Q: What does optB86b-vdW give for La3N6Ta2 (space group I4/mmm, No. 139)?
A: The formation energy from the elements is -1.60 eV atom⁻¹.

Q: What does r2SCAN meta-GGA give for Fe13Si2 (space group P-1)?
A: The formation energy from the elements is -0.12 eV atom⁻¹.

Q: What does HSE06+D3 give for GeIn2Na2S6 (space group Cc, No. 9)?
A: The formation energy from the elements is -0.89 eV atom⁻¹.

Q: What does r²SCAN+rVV10 give for Na5AsSe4Br2 (space group Amm2)?
A: The formation energy from the elements is -1.11 eV atom⁻¹.

Task: estimate the r2SCAN meta-GGA result for Ti6O (space group P-31m).
Answer: formation energy from the elements -0.88 eV atom⁻¹

Q: What does rev-vdW-DF2 give for AcOBr (space group P4/nmm)?
A: The formation energy from the elements is -3.13 eV atom⁻¹.

Q: What does r²SCAN+U give for CaFe2O12Ti4Zn (space group Immm, No. 71)?
A: The formation energy from the elements is -2.79 eV atom⁻¹.

Q: What does r2SCAN meta-GGA give for CaGe4O9 (space group P321, No. 150)?
A: The formation energy from the elements is -2.03 eV atom⁻¹.

Task: estimate the DFT (PBEsol) result for ordered Hf0.75Ti0.25N (space group R-3m, No. 166).
Answer: formation energy from the elements -1.87 eV atom⁻¹

Q: What does r2SCAN meta-GGA give for Lu6MoSb2 (space group P-62m, No. 189)?
A: The formation energy from the elements is -0.60 eV atom⁻¹.

Task: estimate the DFT-LDA result for Li2Ba6Zn (space group Fmmm).
Answer: formation energy from the elements -0.02 eV atom⁻¹

Q: What does r²SCANh give for CaHf(BO3)2 (space group R-3)?
A: The formation energy from the elements is -3.22 eV atom⁻¹.